compound	case	method	remark	Si 2p binding energy minus its mean over interior atoms of the silicon without the defect [eV]
Si(001) with an overlayer of SiO2 (model 3)	Si atom (bonded to 1 H at 1.48 Å and 3 Si at 2.31 to 2.33 Å; bonded to the added H; 2.1 Å into the Si from the interface) at a Si vacancy with added 3 H (charge +1; 3.3 Å into the Si from the interface) in a stack	r2SCAN ΔSCF on HSE06 geometries	atoms' shifts narrowly missed their lab check; one small model of the interface; a final state kept from drawing electrons into an empty level; the frozen core made Si's shifts 12% too large in test molecules	0.10